Compound & Space group & Functional & Remark & Magnetization M [Bohr magnetons per atom] \\
\hline
RuTi2O6 & P4_2/mnm, No. 136 & r²SCAN & - & 0.00 \\
Be4Si3C5 & I-4m2 & r²SCAN & - & 0.00 \\
Ag4ZrO5 & C2/m & r²SCAN & - & 0.00 \\
omega-Al7Cu2Fe & - & r²SCAN & - & 0.00 \\
calcite-type strontium carbonate & - & HSE & - & 0.00 \\
WNaO3 & P-1, No. 2 & r²SCAN & - & 0.00 \\
Re3TaSc2 & R-3m, No. 166 & r²SCAN & - & 0.00 \\
rutile HfO2 & P42/mnm & HSE & - & 0.00 \\
Zr9In2N9 & I4/mmm, No. 139 & r²SCAN & - & 0.00 \\
MoZnO2F4 & Pmn2_1, No. 31 & r2SCAN+rVV10 & - & 0.00 \\
scandium difluoride & P2_1/c, No. 14 & r²SCAN & - & 0.00 \\
W3TiNaSi8N16 & P-6m2, No. 187 & r²SCAN & - & 0.00 \\
SnO & Pca21 & r2SCAN+rVV10 & - & 0.00 \\
Ga3IrRu3Si2 & I4mm, No. 107 & r²SCAN & the magnetic order is undecided & 0.00 \\
Sr2Ca2NiFeMo2O12 & P21/c & r²SCAN & - & 0.10 \\
Pt4U3 & R-3, No. 148 & r²SCAN & - & 1.12 \\
Ca36N11HTe18 & C2, No. 5 & r²SCAN & - & 0.00 \\
BeZn2MgTe4 & I-42m, No. 121 & r2SCAN+rVV10 & - & 0.00 \\
Sn2Ga2Th2KN2 & R-3m, No. 166 & r2SCAN+rVV10 & - & 0.00 \\
bismuth monoselenide & R-3m, No. 166 & r2SCAN+D4 & - & 0.00 \\
gallium arsenate & P2_1/c, No. 14 & r²SCAN & - & 0.00 \\
VTaAl2N4 & Pmmn, No. 59 & r²SCAN & - & 0.00 \\
Al2Hg3C & P6_3/mmc, No. 194 & r²SCAN & - & 0.00 \\
Tl2UCl5 & Pnma & r2SCAN+rVV10 & the magnetic order is undecided & 0.38 \\